Computed values

PBEsol+D3(BJ) predicts that the lithium bismuth antimonide Li₆BiSb [C2/m, no. 12] (remark: doubtful: it includes the strain energy of another functional's geometry) has an energy of mixing from Li3Bi and Li3Sb in the P63/mmc structure of 0.823 meV/atom.

HLE17 predicts that the hafnium zirconium nitride HfZr₆N₇ [I4/mmm, no. 139] has a density of states within about 0.4 eV of the Fermi level of 0.351 states/eV per atom.

HISS predicts that a (010) slab of copper mercury indium sulfide Cu₂HgIn₂S₅ [Cm, no. 8] (5.9 Å thin film) has a computed smallest direct gap of 0.808 eV.

r2SCAN+D3(BJ)-ATM+SOC gives a (100) slab of SrB₂C₂ [P4/mbm, no. 127] (13.5 Å thin film) an ionization energy of 4.14 eV.

r2SCAN meta-GGA predicts that In6NAs5 [Cm] has a computed gap between filled and empty levels of 0.016 eV.

DFT (PBEsol) gives LaAuAsH [P3m1] a computed smallest direct gap of 0.368 eV.

r2SCAN+D3(BJ)-ATM predicts that a neutral missing Ca atom (VCa) in calcium lanthanum yttrium telluride Ca₃LaY₃Te₈ [R3̄m, no. 166] (30-atom simulation cell, with respect to the elemental phases) has a formation energy of 1.89 eV.

HSE06 hybrid DFT predicts that a neutral native Se interstitial (Seᵢ) in CdZn₂S₂Se [Cm, no. 8] (calculated in a cell of 36 atoms) has a computed widest gap near the Fermi level of 1.953 eV and a computed gap between filled and empty levels of 1.953 eV.

DFT (PBEsol) gives the (110) surface of Ta3Ni2 [I4/mmm] (4.5 Å film) a work function of 4.64 eV.

r2SCAN meta-GGA gives a (100) film of Mg2LaSnGe (about 9 Å thick, with In for the outermost Mg) a computed band gap of 0.00 eV.

r2SCAN meta-GGA gives a substitutional Re impurity at the Zn site (ReZn) in wurtzite ZnSe [P6₃mc, no. 186] (site fraction 1/24) a lattice constant a of 4.006 Å, a lattice constant c of 6.561 Å, a mean distance from the doped site to its 4 nearest neighbours of 2.439 Å and a change in volume per atom of 0.211 %.

vdW-DF-cx gives the (10-10) surface of La3IrNi2Zn3 [P-62m] (12.3 Å film) (remark: doubtful: it includes the strain energy of another functional's geometry) a surface energy of 1.61 J/m2.

DFT (PBEsol) predicts that Tl substituting for Al in SrNiAl2 [Cmcm] (1 in 16) has a substitution energy of 0.62 eV.

r2SCAN meta-GGA gives the copper silver cadmium iodide CuAg₃Cd₂I₈ [C2, no. 5] a mean electron effective mass of 0.27 m_e.

r2SCAN+rVV10 gives a (010) slab of PbBiO₂F [P2₁/m, no. 11] (7.7 Å thin film) an ionization energy of 5.21 eV.

HSE06 hybrid DFT gives a (112̄0) slab of francium lutetium sulfide FrLuS₂ [R3̄m, no. 166] (4.0 Å thin film) an ionization energy of 5.54 eV.

r2SCAN meta-GGA gives a neutral Al-on-Zn antisite (4-fold site) in Sr2Zn3Al5 [P-4m2] (30-atom cell) a mean outward shift of the defect site's first shell of neighbours of 0.027 Å and a largest shift of a host atom of 0.036 Å.

vdW-DF2 gives a neutral missing Ta atom (VTa) (next to 7 Al, 5 Ni and 2 Ta) in Ta-Nb-Ni-Al compound Ta₂NbNi₃Al₆ [Cm, no. 8] (36-atom simulation cell, with respect to the elemental phases) (remark: doubtful: it includes the strain energy of another functional's geometry) a formation energy of 0.45 eV.

DFT (PBEsol) gives a neutral N vacancy (site 4 of 6) in ZrTi4NbN6 [P3m1] (48-atom cell, from the pure elements) (remark: doubtful: the cells may differ in a second way, such as a distortion that only some of them made, so their differences needn't come from the stated change) a formation energy of 2.80 eV.

HSE06 hybrid DFT predicts that a (100) slab of Ti-Ta-Nb compound Ti₂TaNb₈ [C2/m, no. 12] (11.6 Å thin film) has a computed band gap of 0.00 eV.

DFT (PBEsol) predicts that the Sr-Ag-Pd-Ni compound Sr₂AgPdNi₈ [P6̄m2, no. 187] has a formation energy of -0.01 eV/atom.

optB86b-vdW predicts that the (101) surface of Hf4CuP [P4/mcc] (8.1 Å film) (remark: doubtful: it includes the strain energy of another functional's geometry) has a surface energy of 2.10 J/m2.

r2SCAN meta-GGA predicts that the potassium actinium chloride KAcCl₄ [P4/mmm, no. 123] has a lattice constant a of 4.995 Å and a lattice constant c of 7.385 Å.

HSE06 hybrid DFT gives a (100) slab of rubidium lithium fluoride RbLi₂F₃ [Immm, no. 71] (5.8 Å thin film) a computed band gap of 7.38 eV.

HSE06 hybrid DFT predicts that a (010) slab of InAl₄As₃Sb₂ [Imm2, no. 44] (4.2 Å thin film) has an ionization energy of 5.48 eV.

r2SCAN+SOC predicts that the yttrium silver tin telluride YAgSnTe₃ [P2₁/m, no. 11] has a hole mass (harmonic mean over directions) of 0.436 m_e.

r2SCAN+D3(BJ) gives the (100) surface of Ir3Zn [I4/mmm] (7.6 Å film) a surface energy of 3.16 J/m2.

r2SCAN meta-GGA gives the Ti-Cd compound Ti₂Cd [C2/m, no. 12] a density of states within about 0.4 eV of the Fermi level of 0.671 states/eV per atom.

PET-MAD-S 1.6 (machine-learned potential) predicts that a substitutional Si impurity at the Ge site (SiGe) (8-fold site) in yttrium platinum indium germanide Y₂Pt₄InGe₃ [C222, no. 21] (site fraction 1/9) has a substitution energy of -0.24 eV.

r2SCAN+D3(BJ)-ATM gives a substitutional Mo impurity at the vanadium site (Mo_V) (site 1 of 9) in vanadium telluride V₉Te₈ [P1, no. 1] (site fraction 1/18) a density of states within about 0.4 eV of the Fermi level of 0.602 states/eV per atom.

r2SCAN meta-GGA predicts that neutral antisite Sc on the Pd sublattice (ScPd) (site 2 of 2) in Sc-Hf-Pd compound ScHfPd₆ [P6₃/mmc, no. 194] (32-atom simulation cell, with respect to the elemental phases) has a formation energy of 0.66 eV.

DFT (PBEsol) predicts that a (100) slab of Zr-Pd-Al compound ZrPd₂Al₅ [I4/mmm, no. 139] (10.2 Å thin film) has a surface energy of 1.76 J/m2.